| Compound | System | Functional | Remark | Result |
|---|---|---|---|---|
| trigonal yttrium oxide fluoride | boron substituting for oxygen | HSE06 hybrid DFT | this charge state isn't settled | nearest-neighbor B-Y distance (charge state -1) 2.31 Å; off-center distance of the B dopant, charge state -1 0.10 Å; nearest-neighbor B-Y distance (charge state -2) 2.21 Å; off-center distance of the B dopant, charge state -2 0.05 Å; nearest-neighbor B-Y distance (charge state -3) 2.24 Å; off-center distance of the B dopant, charge state -3 0.05 Å |
| dissociation of gaseous Co(CO)₂(NO)⁻ into Co(CO)(NO)⁻ and CO | - | ωB97M-V//ωB97X-D3(BJ) | not checked against measurements; unsure, as CCSD(T) disagrees; spin-contaminated | D(0 K) 1.26 eV |
| gas-phase reaction AlH2(CH3CH(CH3)O) → AlH2(CH3CHO) + CH3 | - | CCSD(T)//PBE0-D3(BJ) | not checked against measurements | enthalpy of reaction at 298 K 359.3 kJ/mol |
| HfO₂(1̄11) (monoclinic, clean surface) | surface O atom (bonded to 2 Hf, and to Si of the adsorbate; 0.1 Å above the adsorbate-free surface's top heavy atom) beside reacted SiF4 (split into F3Si (on Hf and O) and F (on Hf)), surface coverage 0.76 nm⁻² | PBEsol ΔSCF on r2SCAN+rVV10 geometries | its lab check passed, but had no case like this; other products may be lower | O 1s XPS binding energy referred to the vacuum level of the surface before adsorption and calibrated to a single measured peak 537.36 eV; O 1s CLS relative to the substrate component 1.71 eV |
| polar Pca2₁ HfO₂ containing Mg on 3.12% of cation sites together with compensating O-site vacancies on 1.56% of O sites | Hf₃₁MgO₆₃ SQS (one configuration), (001) film strained biaxially by -2%, collective polarization reversal with role reversal of polar and spacer layers | r2SCAN meta-GGA | the same calculation in r2SCAN+rVV10 missed its lab check; real films switch at far lower fields | homogeneous-switching coercive field from the path's steepest slope, forward 17.1 MV/cm; intrinsic coercive field from max. dE/dP along the path, backward switching 15.1 MV/cm |
| Si-terminated NbSi₂(101̄2) with an adlayer of Cl atoms | surface cell area 1.53 nm² | rev-vdW-DF2 | - | work function for an areal density of 0.7 adsorbates per nm² 4.91 eV; Bader net charge per adsorbed species (mean) at 0.7/nm² -0.70 e; work function for an areal density of 2.6 adsorbates per nm² 4.77 eV; Bader net charge per adsorbed species (mean) at 2.6/nm² -0.70 e; work function for an areal density of 3.9 adsorbates per nm² 4.69 eV; Bader net charge per adsorbed species (mean) at 3.9/nm² -0.70 e |
| Si (Fd-3m) with C on 0.463% of the Si sites (2.3×10²⁰ cm⁻³) | periodic array of neutral dopants, at the undoped r2SCAN lattice, no spin-orbit coupling | r2SCAN meta-GGA | not checked against measurements | ΔEV on doping (host-core aligned) 0.000 eV; remaining spectral weight at the top of the valence band 98 %; VBM weight on C 0.4 %; ΔE_CBM (doped minus undoped, host cores aligned) 0.003 eV; CBM spectral weight 99 %; C-projected weight of the conduction-band edge 0.4 % |
| amorphous Ga2O3 | O atom (bonded to 3 Ga; 3.73 Å from the defect) at interstitial H (charge -1; as a hydroxyl; nearest metals Ga at 2.6 Å, Ga at 2.6 Å, Ga at 2.8 Å, Ga at 2.9 Å and Ga at 3.1 Å) | HSE06 on r2SCAN geometries | such values missed their lab check; a learned potential made the glass; metals trap two of the electrons, and in HSE06 such forms are almost never as stable as charge +1; includes a lasting rearrangement of the glass | oxygen-17 quadrupolar coupling C_Q 5.83 MHz |